Computed values

- amorphous Al2O3 with 7.2 OH per nm², reaction [CH3O3S]* + MoO2Cl2 → Cl* + [CH3O3S]MoO2Cl at a full inhibitor layer of methanesulfonic acid (bound by MeSO3H + OH* → CH3SO3* + H2O; 3.6 per nm²), less one molecule per cell,, 1.11 nm² cell: optB88-vdW//r2SCAN+rVV10 (remark: not checked against measurements; one patch of a glass that a learned potential made; the slab has a lower form) E_TS relative to the separated reactants 0.41 eV, activation energy from the adsorbed state 1.70 eV, ΔE, separated reactants → adsorbed products -0.78 eV, E(separated products) − E(separated reactants) 0.79 eV
- amorphous SiO2 with 4.1×10¹⁴ OH/cm², reaction O-H* + Hf(MeCp)2Me(OMe) → O-Hf(MeCp)2(OMe)* + CH4 (Hf(MeCp)2Me(OMe) = methoxo(methyl)bis(methylcyclopentadienyl)hafnium) at a full inhibitor layer of (dimethylamino)trimethylsilane (bound by SiMe3(NMe2) + H* → SiC3H9* + C2H7N; 2.8 per nm²), less one molecule per cell,, slab cell with a surface area of 1.45 nm²: ωB97M-V//r2SCAN+rVV10 (remark: not checked against measurements; one patch of a glass that a learned potential made; the slab has a lower form) E_TS relative to the separated reactants 0.26 eV, activation energy from the adsorbed state 1.39 eV, shift of the transition-state energy by the inhibitor, inhibited less uninhibited surface, each at its best site 0.87 eV, ΔE, separated reactants → adsorbed products -2.07 eV, E(separated products) − E(separated reactants) -1.92 eV
- bare copper(111), reaction Ru(EtCp)2 → C14H17Ru* + H* (by C-H scission; Ru(EtCp)2 = bis(ethylcyclopentadienyl)ruthenium) at a full inhibitor layer of pivalic acid (bound by tBuCOOH → C5H9O2* + ½ H2; 3.4 per nm²), slab cell with a surface area of 1.48 nm²: rev-vdW-DF2//r2SCAN+rVV10 (remark: not checked against measurements; an unconfirmed saddle; the inhibitors move aside, over an unknown barrier) E_TS relative to the separated reactants 1.94 eV, activation energy from the adsorbed state 2.43 eV, shift of the transition-state energy by the inhibitor, inhibited less uninhibited surface, each at its best site 1.60 eV
- bare ruthenium(0001), reaction Ru(EtCp)2 → C14H17Ru* + H* (by C-H scission; Ru(EtCp)2 = bis(ethylcyclopentadienyl)ruthenium) at a full inhibitor layer of aniline (bound by aniline → C6H6N* + ½ H2; 1.9 per nm²), slab cell with a surface area of 1.57 nm²: optB88-vdW//r2SCAN+rVV10 (remark: not checked against measurements) E_TS relative to the separated reactants -0.57 eV, activation energy from the adsorbed state 0.59 eV, shift of the transition-state energy by the inhibitor, inhibited less uninhibited surface, each at its best site 1.11 eV, ΔE, separated reactants → adsorbed products -1.29 eV
- amorphous HfO2 with 6.7×10¹⁴ OH/cm², reaction O-H* + HfI4 → O-HfI3* + HI at a full inhibitor layer of acetylacetone (enol) (bound by Hacac + OH* → C5H7O2* + H2O; 3.3 per nm²), less one molecule per cell,, slab cell with a surface area of 1.19 nm²: r2SCAN+rVV10 (remark: not checked against measurements; an unconfirmed saddle; one patch of a glass that a learned potential made) E_TS relative to the separated reactants -0.14 eV, activation energy from the adsorbed state 1.24 eV, shift of the transition-state energy by the inhibitor, inhibited less uninhibited surface, each at its best site 2.00 eV
- amorphous Si3N4 with 4.3 NH2 and 4.3 NH per nm², reaction N-H* + HfCp2Me2 → N-Hf(C5H5)2Me* + CH4 (HfCp2Me2 = bis(cyclopentadienyl)dimethylhafnium) at a full inhibitor layer of acetic acid (bound by AcOH + NH2* → C2H3O2* + NH3; 4.3 per nm²), less one molecule per cell,, 1.16 nm² cell: optB88-vdW//r2SCAN+rVV10 (remark: not checked against measurements; its edge-sharing tetrahedra may be unusually reactive; one patch of a glass that a learned potential made; the slab has a lower form) E_TS relative to the separated reactants 0.51 eV, activation energy from the adsorbed state 1.64 eV, shift of the transition-state energy by the inhibitor, inhibited less uninhibited surface, each at its best site 0.55 eV, ΔE, separated reactants → adsorbed products -1.63 eV, E(separated products) − E(separated reactants) -1.40 eV
- bare tungsten(110), reaction HfCp(OMe)3 → C8H13HfO3* + H* (by C-H scission; HfCp(OMe)3 = (cyclopentadienyl)trimethoxohafnium) at a full inhibitor layer of acetylacetone (enol) (bound by Hacac → C5H7O2* + ½ H2; 2.7 per nm²), less one molecule per cell,, slab cell with a surface area of 1.48 nm²: r2SCAN+rVV10 (remark: not checked against measurements; from a constrained structure, not a true saddle) E_TS relative to the separated reactants -1.29 eV, activation energy from the adsorbed state 0.93 eV, shift of the transition-state energy by the inhibitor, inhibited less uninhibited surface, each at its best site 2.00 eV
- TiN(100) (clean surface), reaction [C6H13S]* + Ru(EtCp)2 → EtCp* + [C6H13S]Ru(EtCp) (Ru(EtCp)2 = bis(ethylcyclopentadienyl)ruthenium) at a full inhibitor layer of hexanethiol (bound by HexSH → C6H13S* + ½ H2; 5.6 per nm²), slab cell with a surface area of 1.78 nm²: rev-vdW-DF2//r2SCAN+rVV10 (remark: not checked against measurements; a surface atom is drawn up, over an unknown barrier; from a constrained structure, not a true saddle; its electronic state is in doubt) E_TS relative to the separated reactants 10.60 eV, activation energy from the adsorbed state 11.02 eV